DFT results

With r2SCAN+U, we obtain for Ga$_2$ZnMgO$_5$ (P2/m, monoclinic) (ISPIN = 1) a calculated least direct gap of 3.22 eV.
Calculations on FeLiAs (P4/nmm, tetragonal) with PBEsol yield a shear modulus of 43 GPa and a Young's modulus of 106 GPa.
With r2SCAN, we obtain for Co3Ni4Pt (P-6m2) a volume of 11.3 Å³ per atom.
Calculations on MgCu$_2$O$_4$ (Fd-3m, cubic) with r2SCAN+U yield a net magnetic moment of 0.57 μB per atom.
With r2SCAN+rVV10, we obtain for Fe$_2$NiSe$_3$ (Pmmn, orthorhombic) a net magnetic moment of 0.00 μB per atom.
With r2SCAN, we obtain for PdMn$_3$ (111) (Pm-3n, cubic) a surface energy of 1.63 J/m².
Calculations on rutile CrO$_2$ with r2SCAN yield a largest atomic moment of 1.83 μB, a magnetisation of 0.83 T, a size of the spin polarisation at Fermi level of 100 % and a lead of parallel spins over the best other order of 49 meV per magnetic atom. When it is measured, the saturation magnetisation is 0.62 T (293 K).
Calculations on BaLaO2 (P-6m2) with r2SCAN yield a net magnetic moment of 0.00 μB per atom.
With r2SCAN+rVV10 fit to orders, we obtain for CrSeBr (Pmmn) a magnon bandwidth by the fit to orders of 80 meV, a Curie-Weiss temperature by the fit to orders of 336 K, a mean-field Curie temperature by the fit to orders of 336 K and a spin-wave stiffness by the fit to orders of 63 meV Å².
Calculations on MoYO$_3$ (Pnma, orthorhombic) with r2SCAN yield a largest altermagnetic splitting of 0.11 eV, a mean altermagnetic splitting of 0.015 eV and a lead of the best altermagnetic order over the best other of 11.8 meV per magnetic atom.
With UppASD on a fit to orders in HSE06, we obtain for α-Fe$_2$O$_3$ a Néel temperature that the spin dynamics takes of 1069 K, a frequency of the highest magnons at 300 K of 23.8 THz and a width of the highest magnons' line at 300 K of 1.2 THz.
With r2SCAN, we obtain for NbMnCaN$_3$ (Cc, monoclinic) a largest atomic moment of 3.74 μB, a magnetisation of 0.00 T and a lead of parallel spins over the best other order of -104 meV per magnetic atom.